| Crystal | Space group | System | Theory | Nearest-neighbour distance d<sub>NN</sub> of P (neighbour: Se), charge +1 [Å] | Nearest-neighbour distance d<sub>NN</sub> of P (neighbour: Se), charge 0 [Å] | Nearest-neighbour distance d<sub>NN</sub> of P (neighbour: Zn), charge -1 [Å] |
|---|---|---|---|---|---|---|
| tetragonal MgZnSe<sub>2</sub> | P-4m2 | phosphorus interstitial (P<sub>i</sub>), chemically ordered alloy | DD-RSH-CAM | 2.29 | 2.21 | 2.27 |